Q: What does BEEF-vdW give for Si2Ge3C3 [Cm, #8]?
A: The V/N is 14 A^3/atom.

Task: estimate the r2SCAN result for intermetallic ZrTa2Nb3 [P4/mmm, #123].
Answer: V/N 19 A^3/atom

Task: estimate the r2SCAN result for ScCuSe2 (scandium copper selenide) [P3m1, #156].
Answer: V/N 21 A^3/atom

Q: What does rSCAN give for YGaO3 (yttrium gallium oxide) [R-3c, #167]?
A: The V/N is 11 A^3/atom.

Task: estimate the PET-MAD-S 1.6 (machine-learned potential) result for LiNbO3-type zinc metastannate.
Answer: V/N 11 A^3/atom

Q: What does r2SCAN give for Cs2NaTiCl6 (cesium sodium titanium chloride) [Fm-3m, #225]?
A: The V/N is 28 A^3/atom.

Task: estimate the MACE-MPA-0 (machine-learned potential) result for intermetallic MnAl2Ga [P42/mnm, #136].
Answer: V/N 16 A^3/atom

Q: What does PET-OMat-S (machine-learned potential) give for cesium calcium bromide [Cmcm, #63]?
A: The V/N is 38 A^3/atom.

Q: What does MACE-MPA-0 (machine-learned potential) give for intermetallic Y2IrNi [Amm2, #38]?
A: The V/N is 21 A^3/atom.

Task: estimate the LAK result for CdSn3Te4 (cadmium tin telluride) [Pm-3m, #221].
Answer: V/N 33 A^3/atom

Q: What does PET-OMAD-S (machine-learned potential) give for AgAl6 [C2/m]?
A: The V/N is 16 A^3/atom.

Task: estimate the MACE-MPA-0 (machine-learned potential) result for MnCoPt2Pd2Ni10 [I4/mmm].
Answer: V/N 12 A^3/atom